formula; space group; theory; remark; ΔE_mix vs. P4/mmm ReMoO6 and P4/mmm ReCrO6 [meV atom⁻¹]
Re2CrMoO12; #139; PET-OMAD-S (machine-learned potential); doubtful: the cell and its end members may not have kept one structure; -12.98